Computed values

- Nb4OTe9I4 (space group C2/c): r²SCAN+rVV10 electron effective mass 3.70 m_0
- V5MoGe2 (space group P-4m2): DFT-r2SCAN bulk elastic modulus 208 GPa
- iron tantalum oxide (Fe2Ta2O7) (space group C2/m): DFT-HSE06 magnitude of the largest Fe magnetic moment within atomic spheres 3.46 μ_B
- intermetallic Y2RuGa3 (space group R-3m), Ru-99 Mossbauer data: DFT-r2SCAN Ru Mössbauer isomer shift with respect to ruthenium metal -0.45 mm/s, Ru quadrupole interaction eQV_zz 0.40 mm/s, principal EFG component V_zz at the Ru site 5.17 ×10²¹ V/m², ruthenium electric field gradient (EFG) asymmetry parameter 0.00
- cesium potassium indium bromide (CsK2InBr4) (space group P2/m): r²SCAN+rVV10 electron effective mass 0.69 m_0
- thallium calcium manganese bromide (TlCaMnBr5) (space group C2/c): r²SCAN+U+rVV10 electron effective mass along a direction 9° from [101] 0.91 m_0, electron effective mass along a direction 14° from [10−1] 1.5 m_0, electron effective mass along b 4.1 m_0
- magnesium tin germanide (Mg6Sn2Ge) (space group Immm): DFT-r2SCAN B/G 1.24, longitudinal speed of sound 5.41 km/s, transverse elastic wave velocity v_t 3.38 km/s, average sound velocity 3.72 km/s, T_D 382 K, minimum lattice thermal conductivity 0.81 W/m-K
- strontium iron oxide (SrFe4O8) (space group P-1): DFT-HSE06 calculated E_g 1.65 eV
- scandium cobalt phosphide (ScCo4P2) (space group P42/mnm): DFT-r2SCAN (remark: metallic, and in good metals electrons carry most of the heat) B/G 1.84, longitudinal speed of sound 6.92 km/s, transverse elastic wave velocity v_t 3.89 km/s, average sound velocity 4.33 km/s, T_D 564 K, minimum lattice thermal conductivity 1.6 W/m-K
- thulium manganese germanide (TmMn6Ge6) (space group P6/mmm): DFT-r2SCAN principal EFG component V_zz at the Mn site -4.40 ×10²¹ V/m², manganese electric field gradient (EFG) asymmetry parameter 0.71, absolute value of the nuclear quadrupole coupling constant of manganese 35.1 MHz, highest nuclear quadrupole resonance frequency of manganese 9.74 MHz
- Na6HF5 (space group C2/m): DFT-r2SCAN elastic stiffness constant C44 36.6 GPa, elastic stiffness constant C55 36.6 GPa, elastic stiffness constant C66 32.3 GPa, elastic stiffness constant C15 -6.0 GPa, elastic stiffness constant C25 6.2 GPa, elastic stiffness constant C35 0.1 GPa
- intermetallic Y4Co4Al (space group C2/m): DFT-r2SCAN total magnetic moment per atom 0.00 μB/atom